compound  space group  case  functional  result
La$_{2}$ZnAl$_{3}$  No. 166  with the lattice vectors of Sc$_{2}$ZnAl$_{3}$  HSE06  density of states within about 0.2 eV of the Fermi energy 0.346 states/eV per atom
NiAl  P63/mmc  -  PBEsol  density of states within about 0.2 eV of the Fermi energy 0.361 states/eV per atom; mean Fermi speed 7.221 10⁵ m/s
BaCdCu$_{2}$P$_{2}$  No. 164  with the lattice vectors of BaMgCu$_{2}$P$_{2}$  PBEsol  density of states within about 0.2 eV of the Fermi energy 0.117 states/eV per atom
NiPt$_{5}$Fe$_{2}$  No. 139  under biaxial strain of -2.4% in the (001) plane  r²SCAN+rVV10  density of states within about 0.2 eV of the Fermi energy 0.665 states/eV per atom; spin polarisation near the Fermi level -39.68 %; largest atomic spin magnetic moment 3.490 μ_B; ΔE vs. the undeformed cell 17.73 meV/atom; average of the two in-plane principal stresses (tension taken as positive) -8.846 GPa